DFT results

Calculations on tetragonal Zr₄FeCo (space group I422) with hybrid DFT (HSE06) yield a near-Fermi-level density of states (DOS, window half-width ≈ 0.4 eV) of 0.623 states/eV per atom. With MS0, we obtain for tetragonal Y₂O₂BrI (space group P4mm) (remark: doubtful) a hole conductivity effective mass (directional harmonic mean) of 0.736 m_e. With DFT (LDA), we obtain for Zr substituting for Ti (next to 8 Fe) in Ti4Fe3Ni (space group Pmmm) (1 in 16) a near-Fermi-level density of states (DOS, window half-width ≈ 0.4 eV) of 0.849 states/eV per atom. Calculations on the monoclinic AuIn₈Bi₂ (100) surface (space group C2/m) (8.5 Å film) with DFT (r2SCAN) yield an E_vac − EF of 3.69 eV. Calculations on a phosphorus substitutional on tellurium in cubic Zr₇Te (space group Fm-3m) (1 in 4) with DFT-PBEsol yield a near-Fermi-level density of states (DOS, window half-width ≈ 0.4 eV) of 1.146 states/eV per atom. With DFT (r2SCAN), we obtain for monoclinic RbBeI₃ (space group C2/m) a lattice constant a of 12.71 Å, a b-axis length of 10.26 Å and a lattice parameter c of 6.128 Å. With DFT (r2SCAN), we obtain for substitutional tellurium in a sheet of P (1 in 48) a substitution energy E_sub of 1.47 eV. With DFT (r2SCAN), we obtain for monoclinic Ta₄CoNiAl₆ (space group P2/m) a density of 9.529 g/cm3, a ⟨dNN⟩ of 2.587 Å, an average distance d_avg from Ni to the 6 nearest atoms of 2.455 Å and an average distance d_avg from Co to the 6 nearest atoms of 2.443 Å.